Computed values

At the HSE12s level, NbV2C (Cmcm) shows a computed band gap of 0.0 eV.

At the PBEsol level, Sc2GeS (R-3m) shows a computed band gap of 0.0 eV.

According to r2SCAN+SOC, TaAl2 (P4/mmm) has a computed band gap of 0.0 eV.

According to HSE06+D3(BJ), germanium diselenide (R-3m) (constrained to the HfSe2 lattice) (remark: doubtful) has a computed band gap of 0.3 eV. As measured, unstrained GeSe2 (amorphous) has an optical gap of 2.25 eV.

According to rSCAN, NiRu2Al3 (P-3m1) has a computed band gap of 0.0 eV.

At the rev-vdW-DF2 level, Zr3ScAg4 (I4mm) shows a computed band gap of 0.0 eV.

At the B3LYP level, α-AuO2F6 (at p = 2 GPa) shows a computed band gap of 2.5 eV.

According to LDA, cristobalite-type BAsO4 (I-4) (+1.2% biaxial strain in the (110) plane) has a computed band gap of 4.3 eV.